Simulation summary

La on Si's site near the interface of amorphous La2O3 on amorphous SiO2, 6.1 Å into the amorphous SiO2 from interface 1, at a site bonded to 4 O, Fermi level at the VBM of amorphous La2O3, against double hcp La and Si / DFT-HSE06 (remark: one site in one model; a hybrid's energy for a metal is a doubtful reference; not checked against measurements) / formation energy (charge -1) 2.49 eV
cyclo[C(CH2CH3)CH2CH2CH2CH] adsorbed on Rh(100) / rev-vdW-DF2 (remark: this method missed its lab check on binding energies) / harmonic free energy of adsorption at 10 Pa (200 °C) -0.35 eV / harmonic free energy of adsorption at 10 Pa (300 °C) -0.06 eV / harmonic free energy of adsorption at 10 Pa (400 °C) 0.22 eV
amorphous In-Ga oxide (In:Ga = 2:1), Ga atom (neighbours O at 1.87, 1.88, 1.90, 2.02 and 2.03 Å; nearest metal In at 3.27 Å), defect-free, quenched sample 5 / LAK ΔSCF on r2SCAN geometries (remark: not checked against measurements; a learned potential made the glass) / core-level Ga 2p binding-energy shift (relative to its element's mean in the defect-free film) 0.12 eV
the aqueous equilibrium [Y(C2H3O2)(H2O)6]²⁺ + C2H3O2⁻ ⇌ [Y(C2H3O2)2(H2O)5]⁺ + H2O, ligand, in any protonation state: acetate / PBE0-D3(BJ)/SMD//B3LYP-D4 with 12 explicit outer waters (remark: the same calculation in ωB97M-V/SMD missed its lab check; the method's mean absolute error on like measurements is 3.3 log units) / log10 of the binding constant at 25 °C -0.6
a-Al2O3 (7.2 OH/nm²), surface O atom (bonded to 2 Al, and to Zn of the adsorbate; 2.2 Å below the adsorbate-free surface's top heavy atom) beside the adsorbed product of the step O-H* + ZnEt2 → O-ZnEt* + C2H6, adsorption density 0.90 nm⁻² / HSE06 ΔSCF on r2SCAN+rVV10 geometries (remark: its lab check passed, but had no case like this; one small patch, and a learned potential made the glass; the surface is metastable, as it has a lower form; the product may have lower forms) / core-level O 1s binding energy (from the vacuum level of the adsorbate-free surface, calibrated to one measured line) 536.08 eV / core-level O 1s binding-energy shift (relative to the substrate's own line) 0.09 eV
a-InGaZnO4 (cooling rate 3 K/ps), Ga atom (neighbours O at 1.75, 1.77 and 1.78 Å; nearest metal Ga at 3.07 Å; 2.72 Å from the defect) at an O vacancy (charge +2; the missing O was bonded to 1 Ga and 2 Zn; nearest metals Zn at 2.2 Å, Ga at 2.7 Å, Zn at 2.8 Å, Zn at 3.0 Å and Ga at 3.5 Å) / LAK on r2SCAN geometries (remark: such values missed their lab check; a learned potential made the glass; includes a lasting rearrangement of the glass) / quadrupole coupling C_Q of ⁷¹Ga 62.2 MHz / field-gradient asymmetry η 0.17
short-circuited Rh/o-Hf0.5Zr0.5O2/Rh heterostructure (polar Pca2_1 phase, all layers (111)-oriented), 6 cation planes thick, ordered alloy, fcc Rh strained to fit the film, abrupt single-domain model, polarization counted from cubic fluorite, with 1/2 O added and 1/2 H added for each outermost cation at its top interface, polarized away from the top interface / PBEsol on r2SCAN+rVV10 geometries (remark: not checked against measurements) / out-of-plane electric field in the film (negative if it opposes the polarization) -0.5 MV/cm
WN (Pm-3m), Fe on W's site / PBEsol on r2SCAN geometries / magnetic moment of Fe 0 μB